compound & case & method & remark & log10 of the reaction rate per free site in s⁻¹ from the gas phase at 1 Torr and 25 °C & log10 of the reaction rate per free site in s⁻¹ from the gas phase at 1 Torr and 250 °C & log10 of the reaction rate per free site in s⁻¹ from the gas phase at 1 Torr and 600 °C & common logarithm of the rate coefficient in s⁻¹ for crossing the barrier from the adsorbed state at 25 °C & common logarithm of the rate coefficient in s⁻¹ for crossing the barrier from the adsorbed state at 250 °C & common logarithm of the rate coefficient in s⁻¹ for crossing the barrier from the adsorbed state at 600 °C \\
\hline
OH-terminated SiO₂(101) (α-cristobalite, single silanols, 4.9 OH nm⁻²) & etch step (*O)3Si(CH3) + HF(g) → (*O)2SiF(CH3) + *OH (HF breaking the Si-O back bond), 1.63 nm² cell & transition-state theory on HSE06-D3(BJ)//r²SCAN+rVV10 with a CCSD(T) cluster correction & r2SCAN+rVV10 missed its lab check on barriers & -17.5 & -9.0 & -4.4 & -16.3 & -4.1 & 2.5 \\
Si(111) with a single fluorine atom chemisorbed on each first-layer silicon atom & etch step (*Si)3SiF + MeOH(g) → (*Si)3Si(OCH3) + HF(g) (MeOH replacing F), 1.15 nm² cell & transition-state theory on r²SCAN+rVV10 & this method missed its lab check on barriers & -7.2 & -3.7 & -1.7 & -1.2 & 4.6 & 7.7 \\